When HfZr2NiRh2Al3 (#38) is calculated with r2SCAN meta-GGA, the cell volume per atom is 16.6 A^3/atom.